crystal & symmetry & theory & result \\
\hline
monoclinic Mo$_{6}$ZrCs$_{8}$O$_{24}$ & C2/m, #12 & r²SCAN & mean Bader charge (Cs) 0.90 e; mean Bader charge (Zr) 2.76 e; mean Bader charge (Mo) 2.68 e; mean Bader charge (O) -1.08 e \\
tetragonal Pt$_{2}$CaGeSi & P4/nmm, #129 & r²SCAN & quadrupole coupling size (Ge) 11.4 MHz; highest NQR line (Ge) 1.91 MHz; field gradient Vzz (Si) -2.46 ×10²¹ V/m²; field gradient's asymmetry (Si) 0.00 \\
tetragonal FeCrV$_{4}$ & P4/mmm, #123 & r²SCAN & interband ε2 (3 eV) 26; interband ε2 (5 eV) 9.3 \\
tetragonal RhRuEuGe$_{2}$ & I$\bar{4}$m2, #119 & r²SCAN & states at the Fermi level 0.61 per eV per atom \\
trigonal PuBa$_{3}$Tl$_{2}$O$_{9}$ & P$\bar{3}$m1, #164 & r²SCAN & nearest neighbours (Pu–O) 2.05 Å; nearest neighbours (Tl–O) 2.17 Å; nearest neighbours (Ba–O) 2.86 Å \\
CsCrO₃(OH) & P2₁/c & r²SCAN & formation energy -1.8 eV/atom \\
calcite-type InBO$_{3}$ & - & r²SCAN & field gradient Vzz (In) -3.21 ×10²¹ V/m²; field gradient's asymmetry (In) 0.00; quadrupole coupling size (In) 59.9 MHz; highest NQR line (In) 9.98 MHz; field gradient Vzz (B) 2.76 ×10²¹ V/m²; field gradient's asymmetry (B) 0.00 \\
CaYPt2P2 & P-3m1 & r²SCAN & interband ε2 (0.5 eV) 18; interband ε2 (0.75 eV) 24; interband ε2 (1 eV) 34; interband ε2 (1.25 eV) 33; interband ε2 (1.5 eV) 13; interband ε2 (2 eV) 8.3 \\
ScZr & Cmcm & r²SCAN & formation energy 0.0 eV/atom \\
orthorhombic PdBa$_{2}$O$_{3}$ & Immm, #71 & r²SCAN & hole mass (along b) 1.1 m_e; hole mass (along a) 1.8 m_e \\
monoclinic Ag$_{5}$Mg$_{2}$Li$_{5}$ & C2/m, #12 & r²SCAN & formation energy -0.2 eV/atom \\
tetragonal InPt$_{2}$AcLi & I$\bar{4}$m2, #119 & r²SCAN & absorption of a small sphere in water (400 to 700 nm) 22 μm²/μm³; absorption of a small sphere in water (700 to 1350 nm) 4.9 μm²/μm³ \\